DFT results

CaF2 [Fm-3m], interstitial Cr, in the lowest form on its migration path by r²SCAN (remark: the supercell may bias an open shell's anisotropy; not checked against measurements) => lowest principal value of the elastic dipole tensor for q = +3, E_F = E_VBM (positive = expansive) 13.7 eV, middle of the three eigenvalues of the elastic dipole P, charge state q = +3, Fermi level pinned at the VBM, P > 0 for expansion 20.1 eV, largest elastic dipole eigenvalue at charge +3, Fermi energy at the valence-band maximum (positive if the lattice expands) 21.9 eV
C [Fd-3m], Bi on C's site next to a vacancy of C, in the lowest form on its migration path by r²SCAN (remark: depends on the cell's size; this method missed its lab check) => lowest principal value of the elastic dipole tensor for q = -1, E_F = E_VBM (positive = expansive) 7.2 eV, middle of the three eigenvalues of the elastic dipole P, charge state q = -1, Fermi level pinned at the VBM, P > 0 for expansion 56.1 eV, largest elastic dipole eigenvalue at charge -1, Fermi energy at the valence-band maximum (positive if the lattice expands) 56.1 eV
HfZrO4 [Pc], La on Zr's site next to Ta on Hf's site, an ordered alloy, in its lowest form at each charge by HSE (remark: not checked against measurements) => minimum principal component of the elastic dipole tensor for q = 0 (positive = expansive) 10.7 eV, middle principal value of the elastic dipole tensor P_ij at q = 0 (positive = expands the crystal) 12.0 eV, largest principal value of the elastic dipole tensor in charge state 0 (positive for lattice expansion) 19.2 eV
α-quartz germanium dioxide [P3121], F–Al defect pair (F_O–Al_Ge), in its lowest form at each charge by HSEsol (remark: the supercell may bias an open shell's anisotropy; not checked against measurements) => lowest principal value of the elastic dipole tensor for q = +1, E_F = E_VBM (positive = expansive) -0.7 eV, middle of the three eigenvalues of the elastic dipole P, charge state q = +1, Fermi level pinned at the VBM, P > 0 for expansion 0.1 eV, largest elastic dipole eigenvalue at charge +1, Fermi energy at the valence-band maximum (positive if the lattice expands) 1.6 eV